Simulation summary

Crystal, Case, Functional, Remark, Result
180° (100) wall between ferroelectric domains of Pca21 orthorhombic ZrO2, with the tetragonal pattern reversed and the polar layers shifted by half a cell, LDA on r²SCAN+rVV10 geometries, not checked against measurements, "domain wall formation energy (DWE) 686.7 mJ/m²; coherent domain-wall motion barrier per step, with O kept in its cation tetrahedron 170.3 mJ/m²"
180° (100) wall between ferroelectric domains of Pca21 orthorhombic HfO2, "with the tetragonal pattern reversed and the polar layers in register, strained across the polar axis by +3% along a and 0% along b", r2SCAN meta-GGA, not checked against measurements, domain wall formation energy (DWE) 359.8 mJ/m²; coherent wall-motion barrier per step with O passing through the cation plane 27.5 mJ/m²; ΔP across the domain wall (oxygen crossing the cation plane) 148.5 μC/cm²
the 180° domain wall on (100) in polar orthorhombic (Pca21) Hf0.5Zr0.5O2, "with the tetragonal pattern kept and the polar layers shifted by half a cell, cations ordered in planes that alternate along c, at -1% biaxial strain across the polar axis", HSE06 on r²SCAN+rVV10 geometries, not checked against measurements, "domain wall formation energy (DWE) 416.7 mJ/m²; coherent domain-wall motion barrier per step, with O kept in its cation tetrahedron 4.8 mJ/m²"
180° wall between polar domains on the (31-40) plane of wurtzite GaN, "IDB* model, kink interval 3½ cells, step mechanism: kink motion, biaxial strain (in the plane perpendicular to the polarization axis): -1%", r2SCAN meta-GGA, not checked against measurements, "domain wall formation energy (DWE) 380.1 mJ/m²; ΔE‡ for a one-step displacement of the whole domain wall, per wall area 165.2 mJ/m²; polarization change from one side of the DW to the other 275.1 μC/cm²"